Calculated properties

Compound, System, Method, Remark, Lower limit of log10 of the uptake rate on O-covered Ru over that on SiO2 (250 °C), Lower limit of log10 of the uptake rate on O-covered Ru over that on SiO2 (350 °C), Upper limit of log10 of the uptake rate on O-covered Ru over that on SiO2 (250 °C), Upper limit of log10 of the uptake rate on O-covered Ru over that on SiO2 (350 °C)
"Ru(0001), with a quarter layer of O in hcp hollows (2×2) versus amorphous SiO2 with 4.1 OH per nm²", "initial uptake of tricarbonyl(trimethylenemethane)ruthenium with no inhibitor, precursor partial pressure 10 Pa", transition-state theory on optB88-vdW//r2SCAN+rVV10 (no better than guessing on published processes), "r2SCAN+rVV10 missed its lab check on sticking probabilities; first steps on ideal surfaces, not a film's selectivity; one patch of a glass that a learned potential made; the limits are for a further step that takes 1 s or no time; the reference surface relaxed to a lower form; the slab has a lower form; this approach missed its lab check on selectivity; uptake on O-covered Ru may be too high", 4.7, 4.8, 6.9, 8.7